SrInGeH [P3m1] by LAK => formation energy -0.44 eV/atom
NaGaPH [P3m1, No. 156] by r2SCAN => formation energy -0.45 eV/atom
Sr3Ti2GeO9 [P-3m1, No. 164] by PBEsol => formation energy -2.97 eV/atom
Mn2SiSe4 [Cmmm, No. 65] by AM05 (remark: doubtful: it includes the strain energy of another functional's geometry) => formation energy -0.32 eV/atom
CdInSbSe [R3m] by r2SCAN+D3(BJ)-ATM => formation energy -0.44 eV/atom
TaGeSe2 [P-6m2, No. 187] by LDA => formation energy -0.50 eV/atom
Li6SbAs [P-6m2, No. 187], 1/1 superlattice by PET-OMAD-S (machine-learned potential) => formation energy -0.67 eV/atom
P3Cl [Cmc21, No. 36] by vdW-DF3-opt2 (remark: doubtful) => formation energy 0.01 eV/atom
BaRhSnGe2 [I4mm, No. 107] by AM05 => formation energy -0.60 eV/atom
Ga4N3Sb [Pm, No. 6] by PBEsol => formation energy -0.11 eV/atom
Ag2As [P4/nmm, No. 129] by rev-vdW-DF2 (remark: doubtful: it includes the strain energy of another functional's geometry) => formation energy 0.14 eV/atom
Li3Sr3P2Sb [P-62m, No. 189] by mBEEF => formation energy -1.07 eV/atom
BaSr2Ga [P4/mmm] by HSE06 => formation energy -0.16 eV/atom
NbPtMo2S8 [P-6m2, No. 187] by HSE06+D3(BJ) => formation energy -0.77 eV/atom
MgZnSi [P-62m] by r2SCAN-L => formation energy 0.08 eV/atom
LaCd3Al2 [P6/mmm, No. 191] by rev-vdW-DF2 => formation energy -0.16 eV/atom
TiPS [Immm, No. 71] by r2SCAN+rVV10 => formation energy -1.27 eV/atom
MoIr2CuAl4 [P4mm, No. 99] by PET-OMat-S (machine-learned potential) => formation energy -0.52 eV/atom
MoAlB4 [Immm, No. 71] by PET-OMat-S (machine-learned potential) => formation energy -0.21 eV/atom
Lu4C3 [I-43d, No. 220] by SevenNet-l3i5 (machine-learned potential) => formation energy -0.39 eV/atom
ScTaO4 [P21/c] by SevenNet-0+D3(BJ) (machine-learned potential) => formation energy -3.26 eV/atom
IrSn2 [Fm-3m] by r2SCAN+rVV10 => formation energy -0.31 eV/atom
Cs2CuCl [Cmcm, No. 63] by SCAN+rVV10 (remark: doubtful: it includes the strain energy of another functional's geometry) => formation energy -0.95 eV/atom
CuGePSe [R3m] by HSE06 => formation energy -0.22 eV/atom
In2Al2NP3 [P3m1, No. 156] by PET-MAD-S 1.6 (machine-learned potential) => formation energy -0.40 eV/atom
InGa2P3 [Cc, No. 9] by PET-OMAD-S (machine-learned potential) => formation energy -0.33 eV/atom
VCr3W2 [Amm2, No. 38] by RPA@r2SCAN => formation energy 0.00 eV/atom
CsNaSn2Cl6 [R3, No. 146] by r2SCAN => formation energy -1.56 eV/atom
ScZrRuCu [P4mm, No. 99] by vdW-DF3-opt2 => formation energy -0.45 eV/atom
Ga2AlB2Sb5 [R3m] by PET-OMAD-S (machine-learned potential) => formation energy 0.22 eV/atom
HfZr3Sn2N2 [P3m1, No. 156] by mBEEF => formation energy -1.18 eV/atom
Sc5InN6 [P2/m, No. 10] by optPBE-vdW => formation energy -1.69 eV/atom